{"formula": "CuCrSe2", "sg": "R3m", "xc": "HSE06 hybrid DFT", "theoretical E_g (direct) [eV]": 1.69, "theoretical band-gap energy (incl. SOC) [eV]": 0.83}
{"formula": "CuIn3Sb2Te2", "sg": "Fmm2", "xc": "r2SCANh", "theoretical E_g (direct) [eV]": 0.62, "theoretical band-gap energy (incl. SOC) [eV]": 0.48, "mass per unit volume [g/cm3]": 5.75, "energy relative to the most stable decomposition products [meV/atom]": 30}